Q: What does MACE-MPA-0 (machine-learned potential) give for Y2NCl3 (space group Pbcn)?
A: The bulk modulus is 50 GPa.

Task: estimate the HISS result for Ba7Tl13ZnS14 (space group R3, no. 146).
Answer: computed widest gap near the Fermi level 0.989 eV, computed gap between filled and empty levels 0.685 eV and largest spin moment on one atom 0.087 μB

Task: estimate the HSEsol result for Pb_Nb in niobium monosulfide (space group P3m1, no. 156) (1 in 18).
Answer: density of states within about 0.4 eV of the Fermi level 0.488 states/eV per atom

Q: What does r2SCAN give for the (100) face of In3P2As (space group C2, no. 5) (12.6 Å film)?
A: The ionization energy is 5.28 eV.

Task: estimate the PBEsol result for the (10-10) face of Co2AuCuSn4 (space group P-3m1, no. 164) (3.5 Å film).
Answer: surface energy 1.13 J/m²

Task: estimate the OFR2 result for Au substituting for Mg in MgSeO4 (space group Pnma) (1 in 8) (remark: doubtful).
Answer: computed widest gap near the Fermi level 1.174 eV

Task: estimate the r²SCAN+SOC result for V_Pt^0 (4-fold site) in Sr2Pt4Si3 (space group C2, no. 5) (36-atom cell, from the pure elements) (remark: doubtful: it includes the strain energy of another functional's geometry).
Answer: formation energy 1.79 eV

Task: estimate the HSE06+D3(BJ) result for a neutral Br vacancy in SbSBr (space group C2/m) (36-atom cell).
Answer: computed widest gap near the Fermi level 1.604 eV and computed gap between filled and empty levels 0.000 eV
Experimentally, undoped SbSBr (SbSI type, Pnma) has a band gap of 2.22 eV.

Task: estimate the PBEsol result for Ge_O in ilmenite cadmium metastannate (space group R-3, no. 148) (1 in 24).
Answer: substitution energy 5.78 eV

Task: estimate the PBEsol result for Sb substituting for Sn in a sheet of SnGeSe4 (25% Sb).
Answer: density of states within about 0.4 eV of the Fermi level 0.230 states/eV per atom

Q: What does PBEsol give for Mg3ZnPt6Si2 (space group R3m)?
A: The volume is 15.7 Å³ per atom.

Task: estimate the AM05 result for Ba6SnGeO2 (space group Fm-3m).
Answer: volume 31.4 Å³ per atom

Q: What does r2SCAN give for the (100) surface of CoPt3 (space group I4/mmm) (7.6 Å film)?
A: The mean distance to the nearest neighbour is 2.647 Å, the distance between the film's outermost nuclei is 5.787 Å and the shortest distance between two atoms is 2.624 Å.

Q: What does r2SCAN give for Lu_Sr (site 3 of 3) in delta-strontium metasilicate (1 in 6)?
A: The net spin moment of the cell is 1 μB and the largest spin moment on one atom is 0.120 μB.

Task: estimate the r2SCAN result for the (110) face of ZrIrPdAl (space group F-43m, no. 216) (6.7 Å film).
Answer: surface energy 1.59 J/m²

Task: estimate the HSE06 result for a slab cut parallel to the (001) plane of TiCo (about 8 Å thick, with Ir for the outermost Co).
Answer: work function 4.82 eV

Task: estimate the PBEsol result for the (100) face of Nb3Ge2 (space group P4/mbm, no. 127) (10.2 Å film).
Answer: density of states within about 0.2 eV of the Fermi level 0.666 states/eV per atom

Task: estimate the PBEsol result for Ir_Sn in A15 Ta3Sn (1 in 8).
Answer: substitution energy -1.04 eV

Task: estimate the r²SCAN+SOC result for Sc3VRu4 (space group P4/mmm).
Answer: density of states within about 0.2 eV of the Fermi level 0.430 states/eV per atom

Q: What does r2SCAN give for V_Zr^0 in Zr2PtGe2 (space group P4/mbm, no. 127) (30-atom cell) (remark: doubtful: the average over energy may be far from the value at the Fermi level itself, and can even change the other way)?
A: The density of states within about 0.4 eV of the Fermi level is 0.430 states/eV per atom.

Task: estimate the HSE06+D3(BJ) result for RhSb3Se4S4 (space group C2/m, no. 12) (remark: doubtful: it includes the strain energy of another functional's geometry).
Answer: energy of mixing from RhSb3S8 and RhSb3Se8 in the R-3m structure 5.190 meV/atom

Q: What does PBEsol give for Cd substituting for Al in Y3Zn9Al2 (space group C2/m) (1 in 4)?
A: The density of states within about 0.4 eV of the Fermi level is 0.451 states/eV per atom.

Task: estimate the r2SCAN result for Pb_Cu in 2H delafossite YCuO2 (1 in 8).
Answer: lattice constant a 3.516 Å, lattice constant c 11.71 Å, mean distance from the doped site to its 2 nearest neighbours 2.293 Å and change in volume per atom 2.018 %

Q: What does HSE06 give for the (11-20) face of Hg3Zn2Te5 (space group R3m, no. 160) (9.0 Å film)?
A: The computed band gap is 1.66 eV.